Calculated properties

We ran rev-vdW-DF2 on Fe2NiGa (F-43m) and found that its DOS near E_F (about ±0.4 eV) is 0.708 states/eV per atom, its spin polarization near the Fermi level is -26.40 % and its maximum local spin moment is 2.553 μ_B.

When a neutral vacancy on the Ru sublattice in V7Ru (Im-3m) (cell size N_atoms = 32) is calculated with DFT-r2SCAN, the DOS near E_F (about ±0.4 eV) is 1.301 states/eV per atom.

We ran DFT-PBEsol on a (110)-oriented Hg2InSe surface (C2/m) (slab thickness = 3.9 Å) and found that its calculated E_g is 0.69 eV.

We ran MACE-MPA-0 (machine-learned potential) on a (110)-oriented Ti2NbSn surface (Cmcm) (slab thickness = 10.4 Å) and found that its γ_surf is 1.38 J m-2.

When Mn2AlSi (P4/mmm) is calculated with DFT-HSE06, the calculated E_g is 0.00 eV.

When Cl at the Se position in Cd4AsSe2I (I-42m) (substituted fraction x = 1/8) is calculated with DFT-HSE06 (remark: doubtful: it includes the strain energy of another functional's geometry), the substitution energy E_sub is 0.70 eV.

When Fe at the Co position (8-fold site) in Co4Ga3Ge (P4/mmm) (substituted fraction x = 1/16) is calculated with DFT-PBEsol, the DOS near E_F (about ±0.4 eV) is 0.578 states/eV per atom, the M_tot per cell is 5.057 μ_B and the maximum local spin moment is 0.591 μ_B.

When a (10-10)-oriented Mg2RhAl3 surface (P6_3/mmc) (slab thickness = 9.1 Å) is calculated with DFT-PBEsol, the E_vac − E_F is 3.92 eV.

When a neutral interstitial Li atom in K2PdO2 (Cmc2_1) (cell size N_atoms = 30) is calculated with DFT-PBEsol (remark: doubtful), the M_tot per cell is 0.216 μ_B and the maximum local spin moment is 0.288 μ_B.

We ran SG4 on Au13Cu2 (P-1) (remark: doubtful: it includes the strain energy of another functional's geometry) and found that its ΔH_f is 0.00 eV per atom.

When a (101)-oriented Mn2Co4Ga2C surface (I4/mmm) (slab thickness = 12.6 Å) is calculated with DFT-PBEsol, the E_vac − E_F is 4.95 eV.

We ran HISS on the (110) surface of IrCuO4 (I41md) (4.4 Å film) and found that its valence band maximum below the vacuum level is 8.42 eV.

When a (110)-oriented K2LiGaAs2 surface (Cmce) (slab thickness = 9.6 Å) is calculated with r2SCAN+rVV10+SOC, the γ_surf is 0.55 J m-2.

We ran DFT-r2SCAN on a neutral In-on-P antisite (site 2 of 3) in In2PAs (Pmm2) (cell size N_atoms = 32) (remark: doubtful: the moment doesn't fit the electron count, so bands are partly filled on this k-mesh) and found that its calculated ε(lowest unoccupied) − ε(highest occupied) is 0.000 eV.

When In at the Ga position (next to 4 Sb) in Ga4Al2AsSb5 (P1) (substituted fraction x = 1/12) is calculated with r2SCAN+SOC (remark: doubtful: it includes the strain energy of another functional's geometry), the substitution energy E_sub is 0.13 eV.

We ran DFT-HSE06 on a (001)-oriented Zr2AuC surface (Cmcm) (slab thickness = 9.3 Å) and found that its DOS near E_F (about ±0.2 eV) is 0.592 states/eV per atom.

When S at the Te position (next to 1 Ge and 2 Sb) in a sheet of GeSbTe3 (doped with 8.33% sulfur) is calculated with DFT-HSE06, the DOS near E_F (about ±0.4 eV) is 0.415 states/eV per atom.

We ran DFT-r2SCAN on Bi at the Se position in TaPtSe2Te2 (P-3m1) (substituted fraction x = 1/8) (remark: doubtful: it includes the strain energy of another functional's geometry) and found that its substitution energy E_sub is 0.65 eV.

When a sheet of ZrTaSnSe6 (Cm) (2 layers) is calculated with DFT-r2SCAN, the calculated E_g is 0.00 eV.

We ran optB86b-vdW on Pd2NiZn (Fm-3m) and found that its DOS near E_F (about ±0.4 eV) is 1.237 states/eV per atom, its spin polarization near the Fermi level is -42.23 % and its maximum local spin moment is 0.459 μ_B.

We ran DFT-r2SCAN on a (100) thin film of SrZnAsF (about 8 Å thick, with bismuth in place of the outermost arsenic) and found that its EA is 2.53 eV.

When a (010)-oriented α-Rb2Te surface (Pnma) (slab thickness = 11.0 Å) is calculated with BEEF-vdW, the EA is 2.27 eV. In experiments on Rb2Te (phase not stated), the electron affinity is 0.5 eV.

We ran DFT-HSE06 on a neutral Y-on-Li antisite (site 1 of 2) in Li2LaYTe4 (P2/m) (32-atom cell, from the pure elements) (remark: doubtful: it includes the strain energy of another functional's geometry) and found that its formation energy E_f is -0.26 eV.

We ran DFT-PBEsol on Pb at the In position in Ni3Sn-type Ni3In (substituted fraction x = 1/6) (remark: doubtful) and found that its M_tot per cell is 1.935 μ_B.